HI* dissociation into H* and I* on CO-covered Ru(0001) (CO coverage 9.8 nm⁻²), in-plane cell area 1.02 nm² / RPBE//rev-vdW-DF2 (remark: the clean surface's value is doubtful; the saddle is mainly another motion than the bond's breaking) / energy of the transition state less that on the clean surface, both relative to the gas 0.79 eV
IrF6* → IrF5* + F* on Ir(211) precovered with 6.4 CH3/nm², in-plane cell area 1.09 nm² / r2SCAN+rVV10//rev-vdW-DF2 (remark: the same calculation in rev-vdW-DF2 missed its lab check on clean surfaces' barriers; it binds differently on the clean surface) / energy of the transition state less that on the clean surface, both relative to the gas 0.79 eV
the reaction H2O* → OH* + H* on Mo(321) precovered with 10.8 F per nm², 1.11 nm² cell / RPBE//rev-vdW-DF2 (remark: the barrier may be too high, as the path starts above the reactants' lowest state; the layer rearranges into a higher form than its reference, and a lower one may exist; it binds differently on the clean surface) / energy of the transition state less that on the clean surface, both relative to the gas 0.88 eV
reaction Rh(C2H4)2(acac)* + H* → Rh(C2H4)2* + Hacac* on Rh(111) precovered with 10.2 H per nm², 1.57 nm² cell, Hacac: acetylacetone (enol), acac: acetylacetonate / RPBE//rev-vdW-DF2 (remark: only an estimate, as no saddle converged; the clean surface's cell may differ in width; the clean surface's value is doubtful) / energy of the transition state less that on the clean surface, both relative to the gas 0.56 eV